Simulation summary

Formula & Symmetry & Case & Theory & Remark & Result & measured \\
\hline
RuTeF & P3m1, no. 156 & - & r2SCAN & doubtful: it includes the strain energy of another functional's geometry & E_form -0.65 eV per atom & - \\
zinc telluride & P6422, no. 181 & -2.4% uniaxial strain along [1-100] & r2SCAN & - & lattice parameter along the a axis 4.225 Å; lattice parameter c 9.787 Å; ρ 6.261 g/cc; average nearest-neighbor distance 2.675 Å; shortest center-to-vertex distance in the Zn coordination polyhedron 2.672 Å; largest Zn–ligand distance in the first coordination shell 2.695 Å & unstrained ZnTe (F-43m): density 5.64 g/cm³ (300 K) \\
Ti3InO & Cmmm, no. 65 & - & r2SCAN & - & average volume per atom 15.2 Å3/atom & - \\
Sr2Al2O5 & C2/m, no. 12 & - & rigid-ion Morse (force field) & - & lowest zone-center optical phonon frequency (negative if imaginary) 97.00 cm-1 & - \\
HfTi2B6 & P6/mmm, no. 191 & - & r2SCAN & - & ρ 6.939 g/cc; average nearest-neighbor distance 1.962 Å; lattice parameter along the a axis 5.307 Å; lattice parameter c 3.327 Å; average Ti-site bond length (12 nearest neighbors) 2.421 Å & - \\
K4HClBr2 & P2/m, no. 10 & +2.25% biaxial strain in the (001) plane & HSE06+BSE & - & ground-state direct-exciton binding energy 1.541 eV; E_opt (first bright exciton) 3.414 eV; n(589 nm) with excitonic effects 1.861 & - \\
Cs3RbNa4Se2Te2 & I4mm, no. 107 & - & r2SCAN & - & direction-averaged optical dielectric constant 3.823; static refractive index n(0) averaged over directions 1.955; birefringence Δn (ne − no) -0.010 & - \\
ZnCdHg2SeS2Te & Pm & - & PET-OMat-S (machine-learned potential) & - & bulk modulus K 46 GPa & - \\
Ca5SeS3Te & Cm, no. 8 & - & r²SCAN+D4 & - & direction-averaged optical dielectric constant 4.976; static refractive index n(0) averaged over directions 2.231 & - \\
ZrCu2In & Fm-3m & - & WC & - & density of states within about 0.2 eV of the Fermi energy 0.329 states/eV per atom; average band velocity magnitude at EF 6.919 10⁵ m/s & - \\
ordered NbMo0.5W0.5 & Imm2, no. 44 & - & PBEsol & - & average volume per atom 16.3 Å3/atom & - \\
MgCd3Se2Te2 & Cmm2, no. 35 & - & PBEsol & - & isotropic aggregate VS 1.631 km s⁻¹; Debye temperature from elastic constants 174.5 K & - \\
L12 titanium trialuminide & Pm-3m, no. 221 & +0.5% biaxial strain in the (001) plane & r2SCAN & - & lowest zone-center optical phonon frequency (negative if imaginary) 266.5 cm-1 & - \\
Fe4AlGa3Ge4 & I4mm, no. 107 & - & SCAN & doubtful: it includes the strain energy of another functional's geometry & E_form -0.10 eV per atom & - \\
Cd3ZnSeTe3 & R3m, no. 160 & - & optB88-vdW & - & E_form -0.47 eV per atom & - \\
ordered Mg0.5Zn0.5Sr & Fm-3m, no. 225 & on the lattice of MgLa2Zn & HISS & - & density of states within about 0.2 eV of the Fermi energy 0.604 states/eV per atom; average band velocity magnitude at EF 5.724 10⁵ m/s & - \\